Formula, Symmetry, Case, Theory, Remark, Electron effective mass [electron masses]
K2TiBr4I2, #12, -, MS0, doubtful, 2.45
Zn2PCl, #122, -, HSE06, -, 0.21
HgTeCl, P-1, "sheet, 1 layer", r2SCAN+D3(BJ), -, 0.39
SnSSe, #12, -, HSE06+D3, -, 0.52
LiSc2NbN4, #42, -, HSE06, -, 0.50
Cu4Hg2SnGeS8, Amm2, -, TASK, -, 0.12
BeZn2SeTe2, #156, -, BEEF-vdW, -, 0.13
ZrGeSeTe3, #36, -, r2SCAN+D3(BJ)-ATM, -, 0.46
ordered Al0.5Ga1.5Te5, #1, -, LDA, -, 0.47
Sr3SSe2, Immm, -, r²SCAN, doubtful, 0.40
Rb2AuCl, #166, -, r2SCAN+D3(BJ), -, 0.44
CdHgMg4S4Se2, #6, -, r²SCAN, -, 0.19
ordered Sc0.2In0.4Al0.2Ga0.2N, #8, -, r²SCAN, -, 0.24
AgCuAl2Te4, I-42m, -, SOGGA, -, 0.10
RbNa2AsCl6, R-3, -, LDA, doubtful, 1.24
LaPtSbO6, #149, -, r²SCAN, doubtful, 2.83
MgZn4S4Se, Imm2, -, r2SCAN+SOC, -, 0.19
Zn5In2Te8, #119, -, r²SCAN, -, 0.15
SrV2O6, C2/m, -, r²SCAN, doubtful, 1.93
Ba3Sr3BiSb2Cl3, Cm, -, LAK, doubtful, 0.45
CaMgSi2P4, I-4, -, HSE06, doubtful, 0.29
Sc3Cu2AgSe6, #162, -, mBJ, -, 0.55
CaAgF3, #161, -, r²SCAN, -, 0.57
ordered Sn0.5Si0.5O2, #173, -, PBEsol, -, 0.57
Y2NbVO8, I-4m2, -, PBEsol, -, 1.33
GeSbTe, #52, -, HSE06+D3(BJ), -, 0.39
GeAs2Te4, R-3m, "sheet, 1 layer", LDA, -, 0.06
Sb2Ge2O7, #12, -, revTPSS, -, 0.47
ordered WS1.5Se0.5, #8, "free-standing 2D crystal, 1-layer slab", optB88-vdW, -, 0.38
NaAuPbSe2, P2/c, -, BEEF-vdW, -, 0.35
Li3BrI2, #44, -, PBEsol, -, 0.36
BaCu2HfSe4, I222, -, HISS, -, 0.53